When Al2Se5 (space group I4/m) is calculated with rMGGAC, the hole mass (harmonic mean over directions) is 0.843 m_e. When CuAl2Se3Cl (space group Cm, monoclinic) is calculated with DFT-PBEsol (remark: doubtful), the hole mass (harmonic mean over directions) is 0.815 m_e. When Cd2ScBiO6 (space group R3, rhombohedral) is calculated with DFT (r2SCAN), the hole mass (harmonic mean over directions) is 2.643 m_e. We ran optB88-vdW on Cs2Ag3H5 (space group C2/m, monoclinic) and found that its hole mass (harmonic mean over directions) is 1.266 m_e. When Lu3CuO6 (space group P-1, triclinic) is calculated with r2SCAN+D4 (remark: doubtful), the hole mass (harmonic mean over directions) is 1.335 m_e. We ran DFT (LDA) on pseudocubic Si3P4 (space group P-43m, cubic) and found that its hole mass (harmonic mean over directions) is 0.296 m_e. We ran AM05 on ScIn2AlN4 (space group I-4, tetragonal) and found that its hole mass (harmonic mean over directions) is 3.422 m_e. We ran r2SCAN+D3(BJ)-ATM on Na2LiVS2Se2 (space group P2, monoclinic) (remark: doubtful) and found that its hole mass (harmonic mean over directions) is 2.835 m_e.